[r²SCAN+U] K3NiBrF6 in P4/mbm: d_NN(Ni–F) = 1.78 Å, d_NN(K–F) = 2.79 Å, d_NN(K–Br) = 3.01 Å
[r2SCAN] Tm5Ni2In4 in Pbam: d_NN(Tm–Ni) = 2.69 Å, d_NN(Ni–In) = 2.80 Å, d_NN(Tm–In) = 3.10 Å
[r2SCAN] CeAl in Cmcm: distance between nearest aluminum atoms = 2.74 Å, d_NN(Ce–Al) = 3.17 Å
[r²SCAN+rVV10] LiTlDyCl5 in C2/c: d_NN(Li–Cl) = 2.34 Å, d_NN(Dy–Cl) = 2.62 Å, d_NN(Tl–Cl) = 3.13 Å
[r²SCAN+rVV10] PbU2Se5 in P2_1/c: d_NN(U–Se) = 2.80 Å, d_NN(Pb–Se) = 2.92 Å
[r2SCAN] VMn5Si2 in R-3m: distance between nearest manganese atoms = 2.42 Å, d_NN(Mn–Si) = 2.42 Å, d_NN(V–Mn) = 2.45 Å
[r²SCAN+rVV10] KNiPaTe3 in P2_1/m: d_NN(Ni–Te) = 2.53 Å, d_NN(Pa–Te) = 2.92 Å, d_NN(K–Te) = 3.49 Å
[r2SCAN] Ta2VMo3 in P4/mmm: d_NN(V–Mo) = 2.69 Å, d_NN(Ta–Mo) = 2.76 Å